Calculated properties

compound  symmetry  system  theory  remark  result
rhombohedral Bi2Se2S  #166  -  r2SCAN+D4  -  largest principal value of the r2SCAN BTE lattice thermal conductivity tensor at room temperature 2.94 W/(m·K)
orthorhombic MoNbB3  #63  -  DFT-r2SCAN  -  formation enthalpy -0.67 eV/atom
DyTiFe5Co6  Imm2  (010) surface  DFT-r2SCAN  -  surface energy 2.29 J/m2
tetragonal Mo2TaO6  #136  -  r2SCAN+rVV10  -  rigidity modulus 91 GPa; tensile modulus 242 GPa
Cu2InGaO4  P-3m1  -  DFT-r2SCAN  -  compression modulus 152 GPa
orthorhombic Ga2SrTe4  #66  (131)-oriented surface  DFT-r2SCAN  -  surface energy 0.30 J/m2
cubic VCaO2  #227  -  r2SCAN+U  -  rigidity modulus 97 GPa; tensile modulus 238 GPa
Li4Ca2MgGe2N6  C2/m  -  DFT-r2SCAN  -  compression modulus 103 GPa
monoclinic Ni5Ge3  #15  -  DFT-r2SCAN  -  rigidity modulus 65 GPa; tensile modulus 173 GPa
monoclinic Cr4SmLa3O12  #6  -  r2SCAN+U  -  compression modulus 188 GPa
orthorhombic Ti2HfN4  #62  -  DFT-r2SCAN  -  formation enthalpy -1.69 eV/atom
triclinic Bi4O7  #2  -  HSEsol  -  magnetic moment 0.00 μB per atom
BaSiO3  P212121  -  Boltzmann equation in r2SCAN  -  mean relative phonon linewidth at room temperature (r2SCAN) 8.9 %
LaHg2  P6/mmm  -  r2SCAN+D4  -  formation enthalpy -0.60 eV/atom
monoclinic MoVTiSe4  #8  -  DFT-r2SCAN  -  ρ 6.35 g cm⁻³; energy relative to competing phases 42 meV atom⁻¹; cohesive energy 4.58 eV/atom
tetragonal MgAg2GeS4  #82  -  r2SCAN's bands fitted to HSE06's (with spin-orbit coupling)  -  E_g of the adopted band structure in HSE06 with spin-orbit interaction 2.44 eV
monoclinic Au5Ca4Ge3  #6  -  r2SCAN+rVV10  -  average volume per atom 21.1 Å³/atom
Sr12Mn6O23  P-1  -  r2SCAN+U  -  ρ 5.34 g cm⁻³; energy relative to competing phases 6 meV atom⁻¹
orthorhombic Sn2Zn3O7  #36  -  DFT-r2SCAN  -  average volume per atom 11.1 Å³/atom
orthorhombic CdCu2SiSe2S2  #31  temperature: 300  DFT-r2SCAN  -  largest principal value of the r2SCAN BTE lattice thermal conductivity tensor at room temperature 3.20 W/(m·K); mean κ_lat at room temperature with no phonon–isotope scattering (r2SCAN phonon BTE) 2.86 W/(m·K); fractional four-phonon contribution to the inverse lifetime of heat-carrying phonons at room temperature from Boltzmann transport theory at the r2SCAN level 15.0 %; Λ_50 at room temperature (phonon BTE, r2SCAN) 116.3 nm; BTE-calculated LTC along the a axis at room temperature using r2SCAN 3.17 W/(m·K); κ_ph(300 K) parallel to b from the Peierls–Boltzmann equation at the r²SCAN level 2.11 W/(m·K)
LiFe2F6  P42nm  temperature: 300  DFT-HSE06  without scattering by spins  lattice thermal conductivity (LTC) along the highest-LTC direction, HSE06-BTE, 300 K 2.84 W/(m·K); isotropic average of κ_l at room temperature in the absence of isotopic disorder (HSE06 Boltzmann transport calculation) 2.58 W/(m·K); 300 K lattice thermal conductivity (LTC) along a from the Peierls–Boltzmann equation using HSE06 2.84 W/(m·K); lattice thermal conductivity κ_b at room temperature from HSE06 BTE calculations 2.84 W/(m·K); HSE06 lattice thermal conductivity κ_lat in the c direction at room temperature from the phonon Boltzmann equation 2.05 W/(m·K)
Ho2Ni2Al  Immm  -  DFT-r2SCAN  -  formation enthalpy -0.56 eV/atom
NaHf3S6  C2/m  wavelength: 633, thickness: 10  r2SCAN+rVV10, from the optical spectrum  -  conduction-electron plasma energy 2.81 eV
tetragonal HfMgN2  #141  -  DFT-HSE06  -  computed smallest valence-to-conduction band separation at the same k-point 1.79 eV; ρ 8.59 g cm⁻³; energy relative to competing phases -148 meV atom⁻¹
rhombohedral Ga2Zn3Cu4  #166  -  phonons alone in r2SCAN, at 300 K  -  electron MFP at room temperature (r²SCAN, incl. SOC correction if any) 13.9 nm; phonon-limited electrical resistivity at room temperature 7.00 μΩ·cm
MgSb2  C2/m  -  r2SCAN+rVV10  -  formation enthalpy -0.06 eV/atom
HfRh2  Cmmm  -  DFT-r2SCAN  -  rigidity modulus 92 GPa; tensile modulus 241 GPa
ZrW7  P4/mmm  -  optB86b-vdW  -  average volume per atom 16.4 Å³/atom
U2RhC2  I4/mmm  -  PBEsol, at 300 K with vibrations  -  mean atomic volume at room temperature from the PBEsol functional with lattice vibrations 14.52 Å³/atom
monoclinic CrPSe2S2  #12  -  Boltzmann equation in r2SCAN+rVV10  without scattering by spins  ratio of maximum to minimum directional lattice thermal conductivity at room temperature from the Boltzmann transport equation with the r2SCAN functional 6.54; lowest principal lattice thermal conductivity at room temperature from the phonon Boltzmann equation with r2SCAN force constants 1.23 W/(m·K); isotropically averaged lattice contribution to the thermal conductivity at room temperature (vdW-corrected r2SCAN) 5.07 W/(m·K)
AuGe4  Ccce  (010) surface  DFT-r2SCAN  -  electron work function 4.43 eV
Tl2ThTe3  C2/m  -  strained cells' levels (r2SCAN, without spin-orbit coupling)  -  conduction-band deformation potential 1.2 eV